DFT results

compound  space group  system  method  remark  result
La8PtAu2  C2/m, #12  -  r2SCAN  -  width of hyperbolic range 0.00 eV; mean interband ε2 from 800 to 2500 nm 53
Mg4Pt7Si6  Im-3m  -  r2SCAN  -  sunlight absorbed by an opaque piece 48 %; daylight through a 10 nm film 18 %; mean interband ε2 from 800 to 2500 nm 15
MgAl6O10  Cm, #8  -  HSE06  -  calculated band gap 5.5 eV
SrSn2Bi  P4/mmm, #123  Sn-119 Mossbauer data  r²SCAN+rVV10  -  isomer shift against CaSnO3 or SnO2 (Sn) 2.69 mm/s; quadrupole splitting (Sn) -1.12 mm/s; field gradient Vzz (Sn) 13.1 ×10²¹ V/m²; field gradient's asymmetry (Sn) 0.43
RbK2InSb2  Ibam  -  r²SCAN+rVV10  -  field gradient Vzz (Rb) -6.68 ×10²¹ V/m²; field gradient's asymmetry (Rb) 0.25; quadrupole coupling size (Rb) 21.6 MHz; highest NQR line (Rb) 10.9 MHz; field gradient Vzz (K) -2.34 ×10²¹ V/m²; field gradient's asymmetry (K) 0.40
InMoF6  R-3  -  r²SCAN+U  -  site moments (Mo) 1.77 μB
Nd2Cu2Cd  Cmmm, #65  -  r2SCAN  metallic, and in good metals electrons carry most of the heat  bulk over shear modulus 3.40; longitudinal sound speed 3.35 km/s; transverse sound speed 1.54 km/s; mean sound speed 1.73 km/s; Debye temperature 182 K; minimum lattice thermal conductivity 0.44 W/(m K)
Mg3(AsO4)2 (magnesium arsenate)  Cmce, #64  -  r2SCAN  -  nearest neighbours (As–O) 1.68 Å; nearest neighbours (Mg–O) 2.00 Å
C12H6O3  C2/c  -  HSE06  -  calculated least direct gap 3.93 eV; calculated band gap with spin-orbit coupling 3.93 eV
K2Hg2NiBr8  P-1, #2  -  HSE06  -  calculated band gap 2.6 eV
K3GaF6  P21/c  -  HSE06  -  calculated least direct gap 8.57 eV; calculated band gap with spin-orbit coupling 8.49 eV
Ti2Rh3  I4/mmm, #139  -  r2SCAN  -  interband ε2 (3 eV) 26; interband ε2 (5 eV) 13
pavonite (AgBi3S5)  -  -  r2SCAN  -  bulk modulus 43 GPa
Ta4AlP  P4/mcc, #124  -  r2SCAN  -  electrons per atom (filled shells, Ta 5d) 4.1; band centre from the Fermi level (filled shells, Ta 5d) -2.52 eV; electrons per atom (filled shells, Al 3p) 2.4; band centre from the Fermi level (filled shells, Al 3p) -3.46 eV; electrons per atom (filled shells, P 3p) 3.4; band centre from the Fermi level (filled shells, P 3p) -5.93 eV
Y4MgPdZn2  R-3m, #166  -  r2SCAN  -  electrons per atom (filled shells, Y 4d) 2.4; band centre from the Fermi level (filled shells, Y 4d) -1.69 eV; electrons per atom (filled shells, Pd 4d) 9.3; band centre from the Fermi level (filled shells, Pd 4d) -3.46 eV; electrons per atom (filled shells, Zn 3d) 9.9; band centre from the Fermi level (filled shells, Zn 3d) -7.12 eV
CaBi2SnO6  R3  -  r2SCAN  -  electrons per atom (filled shells, Bi 6s) 1.8; band centre from the valence band top (filled shells, Bi 6s) -8.32 eV; electrons per atom (filled shells, Bi 6p) 1.4; band centre from the valence band top (filled shells, Bi 6p) -3.32 eV; electrons per atom (filled shells, Sn 5s) 0.7; band centre from the valence band top (filled shells, Sn 5s) -6.11 eV